DFT results

Crystal  Symmetry  Case  Theory  Remark  Result
Ba2Br2CN2  No. 12  (010) facet, 6.9 Å slab  LDA  -  ionisation energy 4.67 eV
S6SnTaTi  No. 8  2D slab, thickness of 2 layers  r2SCAN+D3(BJ)  -  average nearest-neighbour interatomic distance 2.450 angstrom; thickness between the outermost atoms 8.710 angstrom; avg. interlayer spacing 5.820 angstrom
BiGaIn6  No. 123  Sn_In defect (next to 4 Ga and 8 In), substitution level 1/24  PBEsol  -  density of electronic states g(E) within roughly 0.4 eV on either side of the Fermi level 0.466 states/eV per atom
orthorhombic gadolinium scandate  -  Rh_Gd defect, substitution level 1/8  PBEsol  doubtful: the result may have an error that comes from the set-up or the analysis  average bond length at the dopant site (8 nearest neighbors) 2.339 angstrom
In3Mg4  No. 176  -  HISS  -  calculated energy gap 0.00 eV
Cu2TeSe3  Cc  -  PBEsol  without LO-TO splitting  ω_max(Γ) 211 cm^-1
CrFe3Ir4  No. 139  (100) facet, 9.3 Å slab  BEEF-vdW  doubtful: it includes the strain energy of another functional's geometry  surface energy 2.59 J m⁻²
Ni4Pd  No. 12  (100) facet, 3.6 Å slab  MEAM (force field)  -  surface energy 1.69 J m⁻²
Na2AgTlF6  R3  Pb substituting for Tl, 1 in 4  PET-OMat-S (machine-learned potential)  -  substitution energy E_sub -0.99 eV
chalcopyrite BCuS2  -  Au_Cu defect, substitution level 1/8  PET-OMat-S (machine-learned potential)  -  substitution energy E_sub 1.37 eV
CdMgSe3Zn  No. 44  Fe_Zn defect, substitution level 1/5  r2SCAN+rVV10  doubtful: it includes the strain energy of another functional's geometry  substitution energy E_sub 1.17 eV
Ba2BiHgSb  No. 36  (100) facet, 9.8 Å slab  SG4  -  calculated minimum direct band gap 0.763 eV
As2Ga3Sb  No. 157  (10-10) facet, 18.5 Å slab  rSCAN  doubtful: it includes the strain energy of another functional's geometry  surface energy 0.51 J m⁻²
BaSrGe3  Cmcm  (001) surface, 10.5 Å film  HISS  -  E_vac − EF 2.94 eV
Mn8Si  I4/mmm  -  r2SCAN  -  enthalpy of formation 0.33 eV atom⁻¹
FeSi  Pm-3m  Zn substituting for Si, 1 in 16  LDA  doubtful: it includes the strain energy of another functional's geometry  substitution energy E_sub 0.80 eV
I4In2RbTl  No. 10  -  HSE06  -  unit-cell parameter a 8.771 angstrom; unit cell dimension b 5.067 angstrom; cell length c 8.777 angstrom
Rh3Zn  P63/mmc  neutral H interstitial, 24-atom cell, Rh-rich  MACE-MPA-0 (machine-learned potential)  -  E_f -0.12 eV
Ag2AlF5  No. 71  (010) facet, 14.0 Å slab  r2SCAN  -  electron affinity χ 5.70 eV
Fe6NiPt5  No. 71  v_Fe^{0} defect (next to 4 Fe, 2 Ni and 6 Pt), 36 atoms/cell  BEEF-vdW  -  density of electronic states g(E) within roughly 0.4 eV on either side of the Fermi level 0.786 states/eV per atom; spin polarisation in the vicinity of the Fermi level -41.32 %; M_tot per cell 55.45 μB; largest single-site spin moment (m_max) 2.933 μB
Co5Ni3Si4  No. 6  v_Ni^{0} defect (site 2 of 3), supercell size: 24 atoms, reference: pure elements  HSE06  doubtful: it includes the strain energy of another functional's geometry  E_f 1.21 eV
As2C2Nb3Ti  No. 156  (11-20) facet, 8.2 Å slab  HSE06  -  calculated energy gap 0.00 eV
Ba3O9W2  No. 166  Ca_Ba defect (site 1 of 2), substitution level 1/12  PBEsol  -  calculated maximum bandgap in the neighbourhood of the Fermi energy 2.750 eV; calculated energy gap between occupied and unoccupied states 2.750 eV
AlIrTa  No. 189  (10-10) facet, 6.4 Å slab  HSE06  -  calculated energy gap 0.00 eV